Calculated properties

trigonal ordered Ba0.25Ca0.75Al2 [P3m1] by DFT-r2SCAN => permittivity at 633 nm (ε1) -5.0, permittivity at 633 nm (ε2) 17
hexagonal intermetallic Sc3Pt2AuIn3 [P-62m] by DFT-r2SCAN => permittivity at 633 nm (ε1) -0.18, permittivity at 633 nm (ε2) 30
CaCu4Si2 [I4/mcm] by DFT-r2SCAN => permittivity at 633 nm (ε1) 1.6, permittivity at 633 nm (ε2) 11
tetragonal intermetallic YSc2Mg [P4mm] by DFT-r2SCAN => permittivity at 633 nm (ε1) -0.28, permittivity at 633 nm (ε2) 17
orthorhombic lanthanum gallium nitride LaGaN [Cmcm] by DFT-r2SCAN => permittivity at 633 nm (ε1) 4.3, permittivity at 633 nm (ε2) 7.9
monoclinic calcium protactinium zirconium nitride Ca3Pa2ZrN6 [C2/m] by DFT-r2SCAN => permittivity at 633 nm (ε1) 4.7, permittivity at 633 nm (ε2) 1.7
tetragonal ordered PdIn0.5Ga0.5 [P4/mmm] by DFT-r2SCAN => permittivity at 633 nm (ε1) -3.4, permittivity at 633 nm (ε2) 12
orthorhombic intermetallic Y4AlSn3 [Pmm2] by DFT-r2SCAN => permittivity at 633 nm (ε1) 7.9, permittivity at 633 nm (ε2) 13
YScPtAg [P4mm] by DFT-r2SCAN => permittivity at 633 nm (ε1) -5.0, permittivity at 633 nm (ε2) 9.1
orthorhombic titanium vanadium phosphide TiV2P [Cmcm] by DFT-r2SCAN => permittivity at 633 nm (ε1) 4.3, permittivity at 633 nm (ε2) 24
tetragonal lanthanum yttrium gallium carbide LaY2GaC [P4/mmm] by DFT-r2SCAN => permittivity at 633 nm (ε1) 4.3, permittivity at 633 nm (ε2) 19
tetragonal intermetallic Sc2ZnAl9 [P4/mmm] by DFT-r2SCAN => permittivity at 633 nm (ε1) -17, permittivity at 633 nm (ε2) 39
tetragonal nickel ruthenium phosphide NiRuP [P4/nmm] by DFT-r2SCAN => permittivity at 633 nm (ε1) -2.1, permittivity at 633 nm (ε2) 20
V2Ni9Sn [P4/mmm] by DFT-r2SCAN => permittivity at 633 nm (ε1) -11, permittivity at 633 nm (ε2) 38
trigonal barium bismuth cadmium oxide Ba3Bi2CdO9 [P-3m1] by DFT-r2SCAN => permittivity at 633 nm (ε1) 4.7, permittivity at 633 nm (ε2) 1.9
tetragonal intermetallic SrPt2Zn2 [I4/mmm] by DFT-r2SCAN => permittivity at 633 nm (ε1) 2.5, permittivity at 633 nm (ε2) 16
tetragonal MgTi2Pt2CuZn2 [P-4m2] by DFT-r2SCAN => permittivity at 633 nm (ε1) 2.6, permittivity at 633 nm (ε2) 30
tetragonal ordered Mg0.5Zn0.5Pd3 [P4/mmm] by DFT-r2SCAN => permittivity at 633 nm (ε1) -5.0, permittivity at 633 nm (ε2) 17
orthorhombic intermetallic SrAu10In2 [Fmmm] by DFT-r2SCAN => permittivity at 633 nm (ε1) -17, permittivity at 633 nm (ε2) 14
tetragonal intermetallic Sc2PdIn8 [P4/mmm] by DFT-r2SCAN => permittivity at 633 nm (ε1) -11, permittivity at 633 nm (ε2) 30
Ra3Mg2Sb4 [C2/m] by r²SCAN+rVV10 => permittivity at 633 nm (ε1) 13, permittivity at 633 nm (ε2) 4.1
orthorhombic intermetallic CaCuIn [Pnma] by DFT-r2SCAN => permittivity at 633 nm (ε1) -7.8, permittivity at 633 nm (ε2) 22
tetragonal Sr2Pt4Ge3As [P-4m2] by DFT-r2SCAN => permittivity at 633 nm (ε1) -8.6, permittivity at 633 nm (ε2) 14
cubic lanthanum palladium germanide La3Pd20Ge6 [Fm-3m] by DFT-r2SCAN => permittivity at 633 nm (ε1) -2.2, permittivity at 633 nm (ε2) 14